formula & space group & method & calculated band gap [eV] \\
\hline
InZnSbF$_{6}$ & P3, no. 143 & HSE06 & 3.6 \\
GaLaPoO$_{6}$ & P$\bar{3}$1c, no. 163 & HSE06 & 3.4 \\
YTcO4Br & C2/m & HSE06 & 1.5 \\
K2ZnBr3Cl & P21/m & HSE06 & 5.1 \\
C$_{14}$H$_{11}$N$_{3}$O$_{5}$ & P$\bar{1}$, no. 2 & HSE06 & 2.9 \\
Hf$_{7}$Sr$_{2}$O$_{16}$ & R$\bar{3}$, no. 148 & HSE06 & 6.1 \\
Sr$_{2}$BN$_{2}$I & P2$_{1}$/m, no. 11 & HSE06 & 3.6 \\
Zr$_{2}$MgSc$_{8}$ & C2/m, no. 12 & r2SCAN & 0.0 \\
Cr$_{2}$AlBa$_{2}$F$_{11}$ & P3$_{2}$, no. 145 & r²SCAN+U & 2.8 \\
ScNaCs$_{2}$P$_{2}$ & Ibam, no. 72 & HSE06 & 1.9 \\
Ga$_{5}$MoSc$_{2}$ & I4mm, no. 107 & r2SCAN & 0.0 \\
BaCd(CO3)2 & R-3 & HSE06 & 5.5 \\